tetragonal Au2Ag2GeSb3 [P4/mmm]; PET-OMat-S (machine-learned potential) (remark: doubtful: the cell and its end members may not have kept one structure); alloy formation enthalpy from the Pm-3m parent compounds Au4GeSb3 and Ag4GeSb3: 8.173 meV per atom